A 2D sheet of ordered WSe1.5S0.5 [Cm, #8] (layer count 2) was studied in LDA (remark: doubtful), where its electron affinity (EA) equals 4.4 eV.

The (11-20) face of InGa2As2Sb [P3m1, #156] (4.2 Å thick film) was studied in LDA, where its ionization potential (IP) equals 5.1 eV.

ordered LiZn0.5Cd0.5P [P-4m2, #115] was studied in WC, where its bulk modulus K equals 64 GPa.

The (11-20) face of TlIn [R-3m, #166] (5.2 Å thick film) was studied in r2SCAN, where its workfunction equals 3.9 eV.

Within PBEsol, a (001)-oriented film of TeO2 (≈9 Å thick, Te → Si substitution at the outermost Te sites) is found to have an ionization potential (IP) of 6.4 eV.

B substituting for Si (site 3 of 5) in Sn3Si5 [P3m1] (1 in 20) was studied in LDA, where its substitution energy equals 0.5 eV.

Within rSCAN, TiHfZrNbO8 [Pmmm, #47] (remark: doubtful) is found to have a D(E) averaged from about 0.4 eV below to about 0.4 eV above EF of 0.244 states/eV per atom and a spin polarization near the Fermi level of 39.62 %.

Neutral antisite Li on the Hg sublattice (LiHg) in CsCl-type LiHg (mercury-rich, 32 atoms/cell) was studied in LDA (remark: doubtful: it includes the strain energy of another functional's geometry), where its energy of formation equals 1.4 eV.

Co6Fe4NiPt [Fmm2, #42] was studied in r2SCAN, where its computed VBM–CBM gap equals 0.0 eV.

The (100) face of ordered Zr0.5Ti0.5O2 [Pmma, #51] (5.8 Å thick film) was studied in PBE, where its electron affinity (EA) equals 4.1 eV.

Within r2SCAN, CaCu5-type LaNi5 [P6/mmm, #191] is found to have a D(E) averaged from about 0.4 eV below to about 0.4 eV above EF of 0.830 states/eV per atom, a spin polarization near the Fermi level of -53.89 % and a maximum site-projected spin moment of 0.502 μB.

Within PBE, HfSnSiGeO8 [Cmm2, #35] is found to have a formation energy of -2.2 eV atom⁻¹.